{"compound": "LiHfO(AsO4)", "space_group": "Pnma", "system": "(101) surface", "method": "r2SCAN", "E_surf [J/m²]": 1.0}
{"compound": "NbFeO₄ (102)", "space_group": "P2₁2₁2", "method": "r2SCAN+U", "E_surf [J/m²]": 1.1}
{"compound": "Li₂Te (112̄2)", "space_group": "P6₃/mmc", "method": "r2SCAN+rVV10", "E_surf [J/m²]": 0.3}
{"compound": "Cu₂Sr₃O₆", "space_group": "Cmmm", "method": "r2SCAN with independent particles and HSE06's gap, at long wavelengths", "zero-frequency birefringence at the independent-particle level": 0.670, "n(0) (IPA)": 2.27}
{"compound": "V₂Ti₄O₁₁", "space_group": "P1̄", "method": "r2SCAN+U", "modulus of rigidity [GPa]": 93, "elastic modulus (E) [GPa]": 243}
{"compound": "Al2GeO5", "space_group": "Cmcm", "system": "temperature: 300, carriers: holes, doping: 19", "method": "AMSET in r2SCAN with spin-orbit coupling", "AMSET hole drift mobility at T = 300 K [cm²/Vs]": 10, "AMSET-predicted Seebeck coefficient α at nh = 10¹⁹ cm⁻³ and T = 300 K [μV/K]": 451, "(S²σ)_max for hole doping (AMSET, T = 300 K) [μW/(cm K²)]": 21.3}
{"compound": "BeIr₂LaSi", "space_group": "I4mm", "method": "r2SCAN", "E_form [eV per atom]": -0.9}
{"compound": "Au₂Zn₂CuAgSi₂Te₈", "space_group": "P4̄", "system": "temperature: 600, bands: hse06, carriers: holes, doping: 19", "method": "AMSET without the carriers' screening of phonons (r2SCAN's bands fitted to HSE06's, with spin-orbit coupling)", "AMSET hole drift mobility at T = 600 K [cm²/Vs]": 64, "μh (AMSET, 600 K, second-best axis) [cm²/Vs]": 61, "polar optical phonon (POP) fraction of intrinsic hole scattering at 600 K [%]": 95, "hole POP scattering rate at 600 K (undoped crystal) [per ps]": 56.0, "μh (p = 10¹⁹ cm⁻³, 600 K, AMSET) [cm²/Vs]": 51, "p-type conductivity at p = 10¹⁹ cm⁻³ and 600 K (AMSET) [S/cm]": 81}
{"compound": "ZnHf₂Si₂As₂", "space_group": "P4̄m2", "method": "PBEsol", "magnetic moment [μB/atom]": 0.0}
{"compound": "MgAlRhO4", "space_group": "Imma", "method": "r2SCAN", "volume per atom [Å³/atom]": 10}
{"compound": "PrK₂SbS₄ (311̄)", "space_group": "P2/c", "method": "r2SCAN+rVV10", "E_surf [J/m²]": 0.4}
{"compound": "CoMgB₄", "space_group": "P6/mmm", "method": "r2SCAN", "maximum local magnetic moment [μB]": 1.16, "μ0M [T]": 0.00, "magnitude of the spin polarisation P at the Fermi energy [%]": 0.00, "energetic preference for ferromagnetism over the lowest-lying alternative ordering [meV per magnetic atom]": -39}
{"compound": "Co₂₀MoTa₂B₆", "space_group": "Fm3̄m", "method": "r2SCAN", "density [g/cc]": 9.77, "decomposition energy ΔEd (compound minus competing phases) [meV/atom]": 42, "crystal binding energy relative to isolated atoms [eV per atom]": 5.47, "N(EF) [per eV per atom]": 0.78}
{"compound": "Hg2TeF5", "space_group": "Cm", "system": "wavelength: 633, thickness: 10", "method": "r2SCAN, for the best-conducting or the mean polarisation", "Epl of the lowest plasmon mode (best-conducting or average polarization) [eV]": 1.98}
{"compound": "ordered Sn₀.₂₅Ge₀.₂₅Si₀.₅", "space_group": "Pna2₁", "method": "r2SCAN", "volume per atom [Å³/atom]": 24}
{"compound": "Sc3TiTa", "space_group": "Pnma", "method": "r2SCAN", "maximum local magnetic moment [μB]": 0.82, "μ0M [T]": 0.00, "magnitude of the spin polarisation P at the Fermi energy [%]": 0.00, "energetic preference for ferromagnetism over the lowest-lying alternative ordering [meV per magnetic atom]": -20}